DFT results

Within DFT-r2SCAN, Ba2TaO5 (P1) is found to have a magnetization M of 0.00 Bohr magnetons per atom.
Within r²SCAN+U, CrTiO4 (I4_1md) is found to have a magnetization M of 0.33 Bohr magnetons per atom.
AsTeSe (Pm) was studied in optB86b-vdW, where its density ρ equals 5.30 g/cm^3 and its N(EF) equals 0.093 per eV per atom.
Within DFT-r2SCAN, ZnSiN2 (I-42d) is found to have a ΔHf of -0.96 eV/atom.
trüstedtite (Ni3Se4) (double counting: fixed, bands: r2scan, kelvin: 600) was studied in r²SCAN+DMFT at 600 K with a fixed double counting, where its minimum of the magnetic-ion character at the VBM and at the CBM (DMFT, 0 if gapless or if the gap is set by a wide band) equals 0.00 %.
Within r²SCAN+U, Ni3MoO6 (C2) is found to have a ΔHf of -1.39 eV/atom.
The (011) surface plane of TlMgGaF6 (Imma) was studied in DFT-r2SCAN, where its surface energy equals 0.65 J/m^2.
Within DFT-r2SCAN, Ca2HfRuO6 (Cc) is found to have a cell volume per atom of 12.0 Å3/atom.
PtOF2 (Cmmm) was studied in r²SCAN+rVV10, where its ΔHf equals -0.88 eV/atom.
Within DFT-r2SCAN, NbPt3Si (P-4m2) is found to have a density ρ of 14.56 g/cm^3, an energy above the convex hull of competing phases of 252 meV atom⁻¹, a cohesive energy (E_coh) of 6.16 eV/atom and a N(EF) of 0.49 per eV per atom.
NaGdCr4S8 (Pmn2_1) was studied in DFT-r2SCAN, where its cell volume per atom equals 17.9 Å3/atom.
Within DFT-r2SCAN, Zn2Ru2O5 (P1) is found to have a density ρ of 6.71 g/cm^3, an energy above the convex hull of competing phases of 114 meV atom⁻¹, a cohesive energy (E_coh) of 4.51 eV/atom and a N(EF) of 0.22 per eV per atom.